First-principles data

Vacancy-mediated migration of Zr in orthorhombic Si2Ti (Cmcm, no. 63) (replacing titanium, paired with a titanium vacancy, with a < c < b) was studied in r2SCAN meta-GGA, where its Bader charge on Zr in the most stable configuration equals 1.33 e, its m_Zr, lowest-energy state equals 0 μ_B, its ground-state relaxation volume equals 2.4 Å^3, its minimum Zr-Si distance in the ground state equals 2.63 Å and its minimum Zr-Ti distance in the ground state equals 3.30 Å.
Within r2SCAN on r2SCAN+rVV10 geometries, a Zr atom (bonded to 4 N, and to 3 N of the surface) of intact adsorbed Zr(NEtMe)4 on bare β-Si3N4(0001) (coverage 0.67 per nm²) (remark: the surface is metastable, as it has a lower form; partly dissociated, with a bond stretched by over 18%) is found to have a Bader effective charge of zirconium in the ground state of 2.43 e, a final-state partial charge on Zr from Bader analysis, including the charge of the core hole of 2.28 e and a ΔN_Bader of the adsorbate (core-hole state minus ground state, overestimates charge transfer) of 0.54.